PdNb$_{2}$S$_{4}$Se$_{2}$ (#12), two-dimensional crystal, 1 layer | r²SCAN+D3(BJ)-ATM | cleavage energy: 0.33 J/m2
Sr$_{2}$ZnAl$_{3}$ (#8), La incorporated on the Sr sublattice (site 2 of 2), 1 in 8 | r2SCAN | substitution energy: -0.70 eV
(100)-oriented Sc$_{2}$Co$_{2}$Si surface (#15), 12.7 Å film | r²SCAN+rVV10 | work function: 3.78 eV
Li$_{2}$MgCd$_{3}$Sc$_{2}$Te$_{8}$ (#5) | PBEsol | density: 4.637 g/cm³ | mean distance to the nearest neighbour: 2.764 Å | lattice constant a: 9.127 Å | lattice constant b: 12.78 Å | lattice constant c: 9.129 Å | β of the conventional cell: 90.00 °
Ti2Ta4Nb (P-1) | HSE06 | computed band gap: 0.00 eV
Sr$_{2}$LaSbO$_{6}$ (#14), neutral Sr-site vacancy, 40-atom cell, from the pure elements | PBEsol | formation energy: 8.48 eV
Mo$_{3}$Re$_{2}$S$_{7}$Te$_{3}$ (#8), neutral S on the Mo site (next to 6 S), 30-atom cell | HSE06 | computed gap between filled and empty levels: 0.144 eV
La2ScRh4Si3 (C222), Ag substituting for Rh (site 2 of 3), 1 in 12 | TM | density of states within about 0.4 eV of the Fermi level: 0.630 states/eV per atom
Ga$_{3}$AlP$_{2}$As$_{2}$ (#42), neutral As-site vacancy, 32-atom cell | rMS-RPBEl | computed widest gap near the Fermi level: 0.355 eV | computed gap between filled and empty levels: 0.000 eV
ScNi$_{2}$AsO$_{6}$ (#146) | PBEsol+U | largest spin moment on one atom: 1.717 μB
TaMoReSe$_{6}$, As incorporated on the Se sublattice (next to 1 Mo and 2 Re) in a sheet, 1 in 18 | r²SCAN+D3(BJ) | net spin moment of the cell: 1 μB | largest spin moment on one atom: 0.294 μB
(100)-oriented VTe$_{4}$ surface (#124), 19.1 Å film | HISS+SOC | computed band gap: 0.00 eV